First-principles data

Calculations on WF6 adsorbed on the clean m-HfO2(-111) surface (molecular adsorption, coverage 0.76 nm⁻²) with r2SCAN+rVV10 (remark: at best metastable, as a reacted form is lower in r2SCAN+rVV10) yield an energy cost of deforming the surface to its adsorbed geometry of 1.97 eV, a deformation energy of the adsorbate of 4.06 eV, an interaction energy of the deformed adsorbate and surface of -8.73 eV and a ΔEc,nl on adsorption (nonlocal dispersion term) of -0.47 eV.

Calculations on BCl3 adsorbed on the fluorinated wurtzite ZnO(10-10) surface with a surface F density of 11.9 nm⁻² (molecular adsorption, coverage 0.75 nm⁻²) with r2SCAN+rVV10 (remark: the surface is metastable, as it has a lower form; at best metastable, as a reacted form is lower in r2SCAN+rVV10; a bond of the surface opens) yield an energy cost of deforming the surface to its adsorbed geometry of 2.23 eV, a deformation energy of the adsorbate of 1.67 eV, an interaction energy of the deformed adsorbate and surface of -5.02 eV, a ΔEc,nl on adsorption (nonlocal dispersion term) of -0.34 eV, a change in zero-point vibrational energy on adsorption of 0.04 eV and a top harmonic vibrational wavenumber of the adsorbate of 1007 cm-1.

With r2SCAN+rVV10, we obtain for SiMe3(NHSiMe3) adsorbed on bare α-Al2O3(0001) (molecular adsorption, coverage 0.73 nm⁻²) an energy cost of deforming the surface to its adsorbed geometry of 0.55 eV, a deformation energy of the adsorbate of 0.52 eV, an interaction energy of the deformed adsorbate and surface of -2.98 eV and a ΔEc,nl on adsorption (nonlocal dispersion term) of -0.63 eV.

With r2SCAN+rVV10, we obtain for AsH3 adsorbed on β-Si3N4(0001) with 6.0 OH and 6.0 NH per nm² (coverage 0.67 per nm², intact) (remark: the surface is metastable, as it has a lower form) an energy cost of deforming the surface to its adsorbed geometry of 0.02 eV, a deformation energy of the adsorbate of 0.01 eV, an interaction energy of the deformed adsorbate and surface of -0.33 eV, a ΔEc,nl on adsorption (nonlocal dispersion term) of -0.17 eV, a change in zero-point vibrational energy on adsorption of 0.03 eV and a top harmonic vibrational wavenumber of the adsorbate of 2215 cm-1.

With r2SCAN+rVV10, we obtain for CO adsorbed on silanol-terminated α-cristobalite SiO2(101), 4.9 single (non-geminal) silanols per nm² (molecular adsorption, coverage 0.61 nm⁻²) an energy cost of deforming the surface to its adsorbed geometry of 0.03 eV, a deformation energy of the adsorbate of 0.00 eV, an interaction energy of the deformed adsorbate and surface of -0.25 eV, a ΔEc,nl on adsorption (nonlocal dispersion term) of -0.09 eV, a change in zero-point vibrational energy on adsorption of 0.03 eV and a top harmonic vibrational wavenumber of the adsorbate of 2212 cm-1.

With r2SCAN+rVV10, we obtain for Al(NMe2)3 adsorbed on bare Mo(110) (molecular adsorption, coverage 0.89 nm⁻²) an energy cost of deforming the surface to its adsorbed geometry of 0.31 eV, a deformation energy of the adsorbate of 1.54 eV, an interaction energy of the deformed adsorbate and surface of -5.32 eV and a ΔEc,nl on adsorption (nonlocal dispersion term) of -1.10 eV.

Calculations on clean p(2×2) Si(100) with tilted (buckled) surface dimers and adsorbed SF4 (molecular adsorption, coverage 0.85 nm⁻²) with r2SCAN+rVV10 (remark: at best metastable, as a reacted form is lower in r2SCAN+rVV10) yield an energy cost of deforming the surface to its adsorbed geometry of 0.36 eV, a deformation energy of the adsorbate of 0.30 eV, an interaction energy of the deformed adsorbate and surface of -1.48 eV, a ΔEc,nl on adsorption (nonlocal dispersion term) of -0.23 eV, a change in zero-point vibrational energy on adsorption of 0.02 eV and a top harmonic vibrational wavenumber of the adsorbate of 732 cm-1.

With r2SCAN+rVV10, we obtain for hexafluoroacetylacetone (enol) adsorbed on Si0.5Ge0.5(100)-(2×1), with one H on each dimer atom (molecular adsorption, coverage 0.82 nm⁻²) (remark: one random arrangement of the alloy; at best metastable, as a reacted form is lower in r2SCAN+rVV10) an energy cost of deforming the surface to its adsorbed geometry of 0.00 eV, a deformation energy of the adsorbate of 0.01 eV, an interaction energy of the deformed adsorbate and surface of -0.40 eV and a ΔEc,nl on adsorption (nonlocal dispersion term) of -0.32 eV.

With r2SCAN+rVV10, we obtain for SiMe3Cl adsorbed on hydroxylated monoclinic ZrO2(-111), with 4.5 bridging OH per nm² (molecular adsorption, coverage 0.75 nm⁻²) (remark: at best metastable, as a reacted form is lower in r2SCAN+rVV10) an energy cost of deforming the surface to its adsorbed geometry of 0.04 eV, a deformation energy of the adsorbate of 0.03 eV, an interaction energy of the deformed adsorbate and surface of -0.75 eV and a ΔEc,nl on adsorption (nonlocal dispersion term) of -0.38 eV.

Calculations on hexafluoroacetylacetone (enol) adsorbed on chlorinated rutile TiO2(110), with 2.6 terminal Cl and 2.6 bridging Cl per nm² (coverage 0.87 per nm², intact) with r2SCAN+rVV10 yield an energy cost of deforming the surface to its adsorbed geometry of 0.44 eV, a deformation energy of the adsorbate of 0.53 eV, an interaction energy of the deformed adsorbate and surface of -2.24 eV and a ΔEc,nl on adsorption (nonlocal dispersion term) of -0.68 eV.

With r2SCAN+rVV10, we obtain for Me2NH/Pt(111) (clean surface) (molecular adsorption, coverage 0.94 nm⁻²) an energy cost of deforming the surface to its adsorbed geometry of 0.09 eV, a deformation energy of the adsorbate of 0.05 eV, an interaction energy of the deformed adsorbate and surface of -1.84 eV and a ΔEc,nl on adsorption (nonlocal dispersion term) of -0.41 eV.

Calculations on WF6 adsorbed on amorphous Si2N2O with 1.7 NH2, 3.4 OH and 3.4 NH per nm² (coverage 0.85 per nm², intact) with r2SCAN+rVV10 (remark: one small patch, and a learned potential made the glass; the surface is metastable, as it has a lower form; a bond of the surface opens) yield an energy cost of deforming the surface to its adsorbed geometry of 3.01 eV, a deformation energy of the adsorbate of 3.51 eV, an interaction energy of the deformed adsorbate and surface of -7.83 eV and a ΔEc,nl on adsorption (nonlocal dispersion term) of -0.37 eV.

With r2SCAN+rVV10, we obtain for CoCp(CO)2 adsorbed on bare Cu(111) (molecular adsorption, coverage 1.14 nm⁻²) an energy cost of deforming the surface to its adsorbed geometry of 0.10 eV, a deformation energy of the adsorbate of 1.49 eV, an interaction energy of the deformed adsorbate and surface of -2.90 eV and a ΔEc,nl on adsorption (nonlocal dispersion term) of -0.72 eV.

With r2SCAN+rVV10, we obtain for RuCp2 adsorbed on bare bixbyite Y2O3(111) (molecular adsorption, coverage 0.52 nm⁻²) an energy cost of deforming the surface to its adsorbed geometry of 0.07 eV, a deformation energy of the adsorbate of 0.02 eV, an interaction energy of the deformed adsorbate and surface of -1.28 eV and a ΔEc,nl on adsorption (nonlocal dispersion term) of -0.45 eV.

Calculations on Ta(NMe2)5 adsorbed on bare RuAl(110) (molecular adsorption, coverage 1.00 nm⁻²) with r2SCAN+rVV10 (remark: at best metastable, as a reacted form is lower in r2SCAN+rVV10) yield an energy cost of deforming the surface to its adsorbed geometry of 0.77 eV, a deformation energy of the adsorbate of 3.11 eV, an interaction energy of the deformed adsorbate and surface of -5.61 eV and a ΔEc,nl on adsorption (nonlocal dispersion term) of -1.47 eV.

Calculations on SiH3(NMe2) adsorbed on θ-TaN(0001), with a full layer of NH in the places of the next N (molecular adsorption, coverage 1.12 nm⁻²) with r2SCAN+rVV10 (remark: an idealized termination) yield an energy cost of deforming the surface to its adsorbed geometry of 0.00 eV, a deformation energy of the adsorbate of 0.00 eV, an interaction energy of the deformed adsorbate and surface of -0.48 eV and a ΔEc,nl on adsorption (nonlocal dispersion term) of -0.35 eV.

Calculations on H2S adsorbed on GaAs(100)-(2×2), ending in As dimers with one H each (coverage 0.78 per nm², intact) with r2SCAN+rVV10 yield an energy cost of deforming the surface to its adsorbed geometry of 0.01 eV, a deformation energy of the adsorbate of 0.00 eV, an interaction energy of the deformed adsorbate and surface of -0.32 eV, a ΔEc,nl on adsorption (nonlocal dispersion term) of -0.15 eV, a change in zero-point vibrational energy on adsorption of 0.03 eV and a top harmonic vibrational wavenumber of the adsorbate of 2697 cm-1.

Calculations on H2O2 adsorbed on TiN(111), with a full layer of O in the places of the next N (coverage 1.08 per nm², intact) with r2SCAN+rVV10 (remark: an idealized termination; at best metastable, as a reacted form is lower in r2SCAN+rVV10) yield an energy cost of deforming the surface to its adsorbed geometry of 0.41 eV, a deformation energy of the adsorbate of 0.03 eV, an interaction energy of the deformed adsorbate and surface of -0.83 eV, a ΔEc,nl on adsorption (nonlocal dispersion term) of -0.16 eV, a change in zero-point vibrational energy on adsorption of 0.08 eV and a top harmonic vibrational wavenumber of the adsorbate of 3689 cm-1.

With r2SCAN+rVV10, we obtain for HfCl4 on 1 ML Cl-capped Ge(111) (one Cl atop each top Ge) (molecular adsorption, coverage 0.80 nm⁻²) an energy cost of deforming the surface to its adsorbed geometry of 0.00 eV, a deformation energy of the adsorbate of 0.00 eV, an interaction energy of the deformed adsorbate and surface of -0.33 eV, a ΔEc,nl on adsorption (nonlocal dispersion term) of -0.24 eV, a change in zero-point vibrational energy on adsorption of 0.01 eV and a top harmonic vibrational wavenumber of the adsorbate of 398 cm-1.

Calculations on SiCl4 adsorbed on AlN(0001), with OH on three in four of the top Al atoms and H2O on the rest (coverage 1.00 per nm², intact) with r2SCAN+rVV10 (remark: partly dissociated, with a bond stretched by over 18%; the slab has an unscreened polarization field; the surface is metastable, as it has a lower form; a bond of the surface opens) yield an energy cost of deforming the surface to its adsorbed geometry of 3.35 eV, a deformation energy of the adsorbate of 4.26 eV, an interaction energy of the deformed adsorbate and surface of -8.30 eV, a ΔEc,nl on adsorption (nonlocal dispersion term) of -0.46 eV, a change in zero-point vibrational energy on adsorption of 0.03 eV and a top harmonic vibrational wavenumber of the adsorbate of 1023 cm-1.

Calculations on AlMe2Cl adsorbed on diamond(111), with one H on each top C atom (molecular adsorption, coverage 1.14 nm⁻²) with r2SCAN+rVV10 yield an energy cost of deforming the surface to its adsorbed geometry of 0.00 eV, a deformation energy of the adsorbate of 0.02 eV, an interaction energy of the deformed adsorbate and surface of -0.47 eV and a ΔEc,nl on adsorption (nonlocal dispersion term) of -0.32 eV.